At the PBEsol ΔSCF on r2SCAN+rVV10 geometries level, a surface Ru atom (bonded to H and 9 Ru, and to Si of the adsorbate; 0.1 Å above the adsorbate-free surface's top heavy atom) beside reacted SiHMe3 (split into C3H9Si (on Ru) and H (on Ru)) on clean (0001) surface of ruthenium (θ = 0.99 nm⁻²) (remark: its lab check passed, but had no case like this; other products may be lower) shows a Ru 3d5/2 binding energy (referenced to the Fermi level, calibrated to one measured line) of 279.60 eV and a Ru 3d5/2 BE shift from the substrate signal of -0.39 eV.
At the r2SCAN ΔSCF on r2SCAN+rVV10 geometries level, a surface Ru atom (bonded to 6 Al and 4 Ru, and to C and O of the adsorbate; 0.1 Å above the adsorbate-free surface's top heavy atom) beside intact adsorbed HCOOH on bare RuAl(110) (coverage 1.00 per nm²) (remark: its lab check passed, but had no case like this; its calibration, in a metal, may not carry over; at best metastable, as a reacted form is lower) shows a Ru 3d5/2 binding energy (referenced to the Fermi level, calibrated to one measured line) of 279.17 eV.